First-principles data

compound & symmetry & case & theory & ²⁷Al quadrupolar coupling constant [MHz] & atomic spin population (Voronoi partitioning) [electrons] \\
\hline
wurtzite AlN & P6$_3$mc & complex of a calcium dopant on an aluminum site and a calcium dopant on an aluminum site, charge -1, spin 1/2, about Cs symmetry, nucleus: Al with 4 N at 1.84 to 1.91 Å, 2.99 Å from the atom with the most spin & PBEsol on HSE06 geometries & -3.88 & -0.001 \\